| Formula | Space group | Functional | Average volume per atom [Å³/atom] |
|---|---|---|---|
| PSbZn | I2$_1$2$_1$2$_1$, orthorhombic | DFT (PBEsol) | 21.7 |